Simulation summary

amorphous HfO2 between TiN(001) electrodes with 5.2 more O per nm², Ti atom (bonded to 5 O at 1.87 to 2.16 Å and 1 N at 2.04 Å; 3.2 Å from the defect's centre; 2.0 Å into the amorphous HfO2 from the electrode's outer plane) at Al on N's site (0.7 Å outside the electrode's outer plane) in a stack by r²SCAN ΔSCF (remark: atoms' shifts narrowly missed their lab check; one small model of the interface; the stack has a lower, rebuilt form; includes a wider rearrangement of the stack; atoms move off their sites; a final state screened by an electron from the metal, up to 1 eV under the poorly screened one) → change in the same atom's Ti 2p binding energy on introducing the defect 0.14 eV